When an ordered monolayer of the carboxylic acid C8H8O2 (R-COOH → RCOO* + ½ H2, R = benzyl) on bare Al(111) surface (molecules packed at 3.63 per nm², 1 to a cell) is calculated with optB88-vdW on rev-vdW-DF2 geometries (remark: not checked against measurements; noisy by about 0.05 eV), the work function of the uncoated surface is 4.23 eV.